- Sc2Ru3Al (Cmmm, orthorhombic): PET-MAD-S 1.6 (machine-learned potential) Hill shear modulus 69.01 GPa, VRH Young's modulus 180.0 GPa, Hill-averaged Poisson ratio 0.304, polycrystalline P-wave velocity 5.692 km s⁻¹, transverse elastic wave velocity in the polycrystal 3.019 km s⁻¹, Debye characteristic temperature from elastic data 404.1 K
- CdCoC2O6 (R-3, rhombohedral): HISS computed widest DOS gap near the Fermi level EF 5.836 eV, computed occupied-unoccupied gap 5.836 eV, highest spin moment of any atom 2.748 μ_B
- Ta4SiC2 (Cmcm, orthorhombic), neutral missing tantalum atom (VTa) (4-fold site), 42-atom cell: r2SCAN+SOC N(E) within ~0.4 eV of EF 0.332 states/eV per atom
- In2SbSe (P4/mmm, tetragonal), substitutional tin impurity at the indium site (SnIn) (next to 2 Sb and 4 Se), 1 in 16: DFT-PBEsol (remark: doubtful) substitutional energy 0.00 eV
- Bi3TeSe3 (P21/m, monoclinic), (010) facet, 8.1 Å film: HISS (remark: doubtful: this k-mesh is coarse for a metal) ionisation energy 5.25 eV
- CrGaF4 (C2/c, monoclinic), substitutional germanium impurity at the gallium site (GeGa), 1 in 6: hybrid DFT (HSE06) cell spin magnetic moment 19 μ_B
- YCuMoWO8 (P1, triclinic): mBJ harmonic mean of the directional hole effective masses 2.697 m0
- Ga2BN3 (Imm2, orthorhombic): HSE12s computed Eg 4.29 eV
- Ta3V2C5, (100) thin film, about 9 Å thick ({211} on the underlying cubic axes), with Nb for the outermost Ta: hybrid DFT (HSE06) computed Eg 0.00 eV
- Cd8S7Se (R3m, rhombohedral), neutral native cadmium interstitial (Cd_{i}), 48-atom cell, from the pure elements: DFT (LDA) (remark: doubtful: it includes the strain energy of another functional's geometry) ΔEf 1.87 eV
- Ba3LaFe2O9 (P-3m1, trigonal), neutral native lanthanum interstitial (La_{i}), 30-atom cell: DFT-PBEsol largest displacement magnitude among host-lattice atoms 1.345 angstrom
- SrTl2O2 (R-3m, rhombohedral), two-dimensional crystal, 2 layers: vdW-DF-cx ionisation energy 4.83 eV
- MgCd3Se4 (P3m1), neutral Cd vacancy (site 2 of 3), 32-atom cell: hybrid DFT (HSE06) computed widest DOS gap near the Fermi level EF 1.523 eV, computed occupied-unoccupied gap 0.000 eV, highest spin moment of any atom 0.316 μ_B
- Zr2TiSnTe8 (P2/m), As substituting for Te (next to 1 Sn, 1 Ti and 1 Zr), 1 in 16: r2SCAN+D3(BJ) substitutional energy 1.00 eV
- Ni4Al (C2/m, monoclinic), substitutional lead impurity at the aluminum site (PbAl), 1 in 6: DFT (r2SCAN) N(E) within ~0.4 eV of EF 1.284 states/eV per atom
- W2MoTe6 (P-6m2, hexagonal), substitutional niobium impurity at the molybdenum site (NbMo), 1 in 4: optB88-vdW (remark: doubtful: it includes the strain energy of another functional's geometry) substitutional energy -0.50 eV
- NaGa5S9 (P1, triclinic), middle pair: hybrid DFT (HSE06) computed widest DOS gap near the Fermi level EF 2.660 eV, computed occupied-unoccupied gap 2.660 eV
- Cs2Hg2Br2I3Cl (Pm): DFT-PBEsol CBM effective mass 0.56 m0
- Na3PuO4 (Fmmm, orthorhombic), neutral native sodium interstitial (Na_{i}), 32-atom cell: PBEsol+SOC (remark: doubtful: the moment doesn't fit the electron count, so bands are partly filled on this k-mesh) cell spin magnetic moment 11.82 μ_B, highest spin moment of any atom 3.182 μ_B, largest orbital moment magnitude on any atom 2.059 μ_B
- ScIn7N8 (C2/m), neutral N vacancy (site 1 of 4), 32-atom cell: hybrid DFT (HSE06) computed widest DOS gap near the Fermi level EF 0.670 eV, computed occupied-unoccupied gap 0.000 eV
- Ge4Si3C3 (Cm), neutral Si vacancy (next to 4 Ge), 30-atom cell, from the pure elements: MS2 (remark: doubtful: it includes the strain energy of another functional's geometry) ΔEf -0.98 eV
- Hf4AlP (P4/mcc): DFT (r2SCAN) cell length a 6.543 angstrom, unit-cell parameter c 5.279 angstrom
- Mg3CdZn2Se6 (Cm, monoclinic), substitutional phosphorus impurity at the selenium site (PSe) (site 2 of 6), 1 in 18: hybrid DFT (HSE06) cell spin magnetic moment 1 μ_B, highest spin moment of any atom 0.438 μ_B
- Sr3NiAg (P-1, triclinic), neutral boron interstitial defect (B_{i}), 30-atom cell, from the pure elements: hybrid DFT (HSE06) (remark: doubtful: it includes the strain energy of another functional's geometry) ΔEf -0.21 eV
- Sr2CdAs2 (Cmc21, orthorhombic), (100) facet, 6.6 Å film: DFT (r2SCAN) E_vac − E_CBM 3.29 eV
- Pt5Sn2 (P4/mmm, tetragonal), substitutional gold impurity at the platinum site (AuPt) (12-fold site), 1 in 20: GAM substitutional energy 0.65 eV
- Hf3Pt2PdZnIn2, (010) thin film, about 13 Å thick ({10-10} on the underlying hexagonal axes), with Al for the outermost In: vdW-DF-cx N(E) within ~0.2 eV of EF 0.654 states/eV per atom
- La3AlGa4SnO14 (P3, trigonal): EV93 harmonic mean of the directional hole effective masses 3.572 m0
- Hf3InN2 (P63/mmc, hexagonal), substitutional cadmium impurity at the indium site (CdIn), 1 in 6: r2SCAN+SOC (remark: doubtful: it includes the strain energy of another functional's geometry) substitutional energy 0.67 eV
- AuBi2Sb (R-3m, rhombohedral), (10-10) facet, 7.4 Å film: DFT (r2SCAN) average nearest-neighbor distance ⟨dNN⟩ 2.853 angstrom, film thickness (nucleus to nucleus) 6.609 angstrom, minimum interatomic distance 2.783 angstrom
- Ca4Pt2Pd, (0001) thin film, about 8 Å thick (on the ordered crystal's own axes): DFT (r2SCAN) N(E) within ~0.2 eV of EF 0.336 states/eV per atom
- La2W2O9 (P-1), P substituting for O (site 7 of 9), 1 in 18: DFT (LDA) (remark: doubtful: it includes the strain energy of another functional's geometry) substitutional energy 6.81 eV